the adsorbed-state conversion of Ti(NH₃)Cl₂ into Ti(HCl)(NH₂)Cl on (100)-oriented TiN with nitrogen/titanium surface termination was studied in RPBE//rev-vdW-DF2 (remark: this method puts whole depositions too far uphill), where its ΔE of reaction with adsorbates at infinite separation equals 1.51 eV.

An Al atom (bonded to O and 2 C, and to Ni of the surface) of intact adsorbed AlMe2(OiPr) on clean (110)-oriented NiAl surface (1.08 nm⁻² coverage) was studied in RPBE ΔSCF on r²SCAN+rVV10 geometries (remark: its lab check passed, but had no case like this; its calibration, in a metal, may not carry over), where its Al 2p3/2 BE (vs. E_F, one-point calibration to experiment) equals 72.49 eV.